Calculated properties

When LiO(101̄0) [P6₃/mmc] with a LaOS(110) [Cmce] overlayer is calculated with r2SCAN+rVV10, the work per unit area to separate the interface into two free surfaces is 0.932 J m⁻², the d_min (film–substrate) is 1.87 Å and the dipole potential step across the interface is 1.10 eV.
We ran r2SCAN+rVV10 on BaBiO₃(101̄) [C2/m] with an Al(110) [Fm3̄m] overlayer (remark: this method failed a lab check: work of separation) and found that its work per unit area to separate the interface into two free surfaces is 3.12 J m⁻².
We ran r2SCAN+rVV10 on Cu₃VS₄(110) [P4̄3m] with a Hf(0001) [P6₃/mmc] overlayer (remark: this method failed a lab check: work of separation) and found that its work per unit area to separate the interface into two free surfaces is 2.77 J m⁻².
When P4/mmm TaRu(101) on Pnma Pd3B(001) is calculated with r2SCAN+rVV10, the work per unit area to separate the interface into two free surfaces is 4.30 J m⁻², the d_min (film–substrate) is 2.08 Å and the work function difference (TaRu minus Pd₃B) is -0.384 eV.
When InP(110) [F4̄3m] with a RbTbSe₂(101̄4) [R3̄m] overlayer is calculated with r2SCAN+rVV10, the work per unit area to separate the interface into two free surfaces is 0.649 J m⁻², the d_min (film–substrate) is 2.72 Å and the dipole potential step across the interface is -1.15 eV.
We ran r2SCAN+rVV10 on HfS₂(0001) [P3̄m1] with a Bi₂Ti₄O₁₁(201̄) [C2/c] overlayer and found that its work per unit area to separate the interface into two free surfaces is 0.264 J m⁻², its d_min (film–substrate) is 3.08 Å and its dipole potential step across the interface is 0.137 eV.
We ran r2SCAN+rVV10 on Aea2 Si2CN4(100) on Pnma Ca2SiO4(100) and found that its work per unit area to separate the interface into two free surfaces is 1.42 J m⁻², its d_min (film–substrate) is 1.63 Å and its dipole potential step across the interface is 2.28 eV.
When BaSnO₃(100) [Pm3̄m] with a KNdTe₂(101̄4) [R3̄m] overlayer is calculated with r2SCAN+rVV10, the work per unit area to separate the interface into two free surfaces is 1.03 J m⁻², the d_min (film–substrate) is 2.37 Å and the dipole potential step across the interface is 0.438 eV.
When Cmc21 BaZnF4(010) on I4/mmm Cs2HgO2(001) is calculated with r2SCAN+rVV10, the work per unit area to separate the interface into two free surfaces is 0.394 J m⁻², the d_min (film–substrate) is 2.48 Å and the dipole potential step across the interface is 2.04 eV.
When FeGa₃(001) [P4₂/mnm] with an AlSb(100) [F4̄3m] overlayer is calculated with r2SCAN+rVV10, the work per unit area to separate the interface into two free surfaces is 2.16 J m⁻², the d_min (film–substrate) is 2.46 Å and the dipole potential step across the interface is 1.22 eV.
When LaSeF(101̄0) [P6₃/mmc] with a HfH₂(101) [I4/mmm] overlayer is calculated with r2SCAN+rVV10 (remark: this method failed a lab check: work of separation), the work per unit area to separate the interface into two free surfaces is 0.609 J m⁻².
When Pa-3 ZnSe2(110) on F-43m CdSe(110), fit 3 is calculated with r2SCAN+rVV10, the work per unit area to separate the interface into two free surfaces is 0.741 J m⁻², the d_min (film–substrate) is 2.47 Å and the dipole potential step across the interface is -0.174 eV.
When Bi₂Te₃(0001) [R3̄m] with a Bi₂O₂Se(103) [I4/mmm] overlayer, lattice match 2 is calculated with r2SCAN+rVV10, the work per unit area to separate the interface into two free surfaces is 0.359 J m⁻², the d_min (film–substrate) is 3.26 Å and the dipole potential step across the interface is 0.00443 eV.
We ran r2SCAN+rVV10 on LaPd₃(111) [Pm3̄m] with an In(101) [I4/mmm] overlayer, lattice match 4 and found that its work per unit area to separate the interface into two free surfaces is 2.16 J m⁻², its d_min (film–substrate) is 2.65 Å and its work function difference (In minus LaPd₃) is 0.299 eV.
We ran r2SCAN+rVV10 on AcCl₃(101̄0) [P6₃/m] with a PbSe(111) [Fm3̄m] overlayer and found that its work per unit area to separate the interface into two free surfaces is 0.370 J m⁻², its d_min (film–substrate) is 3.27 Å and its dipole potential step across the interface is -0.952 eV.
We ran r2SCAN+rVV10 on Ta(100) [Im3̄m] with a Ra(100) [Im3̄m] overlayer and found that its work per unit area to separate the interface into two free surfaces is 1.22 J m⁻², its d_min (film–substrate) is 3.17 Å and its work function difference (Ra minus Ta) is -1.59 eV.
When BaO(100) [Fm3̄m] with an Ac(100) [Fm3̄m] overlayer is calculated with r2SCAN+rVV10 (remark: this method failed a lab check: work of separation), the work per unit area to separate the interface into two free surfaces is 1.08 J m⁻².
When Ba₂SnO₄(001) [I4/mmm] with an IrSi(101) [Pnma] overlayer is calculated with r2SCAN+rVV10 (remark: this method failed a lab check: work of separation), the work per unit area to separate the interface into two free surfaces is 1.31 J m⁻².
We ran r2SCAN+rVV10 on YNi₂(111) [Fd3̄m] with a Cr₃C(010) [Pnma] overlayer and found that its work per unit area to separate the interface into two free surfaces is 4.22 J m⁻² and its d_min (film–substrate) is 2.29 Å.
When CrO₂(110) [P4₂/mnm] with a LiTl(110) [Pm3̄m] overlayer is calculated with r2SCAN+rVV10, the work per unit area to separate the interface into two free surfaces is 2.72 J m⁻², the d_min (film–substrate) is 1.86 Å and the work function difference (LiTl minus CrO₂) is -2.58 eV.
When P-3m1 Hf2N2S(0001) on P63mc InN(0001)A is calculated with r2SCAN+rVV10, the work per unit area to separate the interface into two free surfaces is 1.74 J m⁻² and the d_min (film–substrate) is 1.87 Å.
When Lu(0001) [P6₃/mmc] with a NiSb(101̄0) [P6₃/mmc] overlayer is calculated with r2SCAN+rVV10, the work per unit area to separate the interface into two free surfaces is 2.92 J m⁻², the d_min (film–substrate) is 2.83 Å and the work function difference (NiSb minus Lu) is 1.12 eV.
When AlInP₂(100) [P4̄m2] [zincblende (110)] with a Zr₃GeO₈(103) [I4̄2m] overlayer is calculated with r2SCAN+rVV10, the work per unit area to separate the interface into two free surfaces is 1.30 J m⁻², the d_min (film–substrate) is 1.61 Å and the dipole potential step across the interface is -0.142 eV.
We ran r2SCAN+rVV10 on P-1 Ca2V2O7(001) on F-43m GaAs(110) and found that its work per unit area to separate the interface into two free surfaces is 0.428 J m⁻², its d_min (film–substrate) is 1.96 Å and its dipole potential step across the interface is -0.884 eV.